NaCl-type MgSe was studied in SOGGA11-X (remark: doubtful: it includes the strain energy of another functional's geometry), where its total energy with respect to the NiAs structure type equals -4.67 meV atom⁻¹.
ZrTiTe4 (P2/m) (-3% uniaxial strain along [001]) was studied in BEEF-vdW, where its total energy per atom referenced to zero strain equals 5.727 meV atom⁻¹ and its stress along the uniaxial loading direction (positive for tension) equals -1.915 GPa.